rubidium copper trifluoride (P4/mbm) | r²SCAN | distance to the next valence band of its spin 0.00 eV
La2CuSnO6 (P21/m) | r²SCAN | distance to the next valence band of its spin 0.19 eV
Bi4NiS7 (C2/m) | r²SCAN | distance to the next valence band of its spin 0.14 eV
KCeP$_4$O$_{12}$ (P2$_1$/c) | r²SCAN+U | distance to the next valence band of its spin 0.00 eV | distance to the valence top of the other spin 2.80 eV
YCoH$_4$ (Cmcm) | r²SCAN | distance to the next valence band of its spin 1.41 eV
Rb$_2$NbBr$_6$ (I4/mmm) | r²SCAN+rVV10 | distance to the next valence band of its spin 1.48 eV
orthorhombic CaCuCo₂F₈ (Cmmm) | r²SCAN+U | distance to the next valence band of its spin 0.29 eV
triclinic USe₂Br₂ (P1̄) | r²SCAN+rVV10 | distance to the next valence band of its spin 0.00 eV
Ba5Sb3O (I4/mcm) | r²SCAN+rVV10 | distance to the next valence band of its spin 0.00 eV
CaTiOsO$_6$ (C2) | r²SCAN | distance to the next valence band of its spin 0.01 eV
CsKMn2Cl6 (C2/c) | r²SCAN+U+rVV10 | distance to the next valence band of its spin 0.02 eV
Na6AuBr8 (I4/mmm) | r²SCAN+rVV10 | distance to the next valence band of its spin 0.43 eV
KSr$_2$PuBr$_8$ (P2/m) | r²SCAN+rVV10 | distance to the next valence band of its spin 0.04 eV | distance to the valence top of the other spin 1.23 eV
Rb$_2$NaAmCl$_6$ (C2/m) | r²SCAN+rVV10 | distance to the next valence band of its spin 0.00 eV
FeScO$_3$ (P6$_3$cm) | r²SCAN+U | distance to the next valence band of its spin 0.00 eV
Rb$_2$VI$_5$ (Cm) | r²SCAN+U+rVV10 | distance to the next valence band of its spin 0.16 eV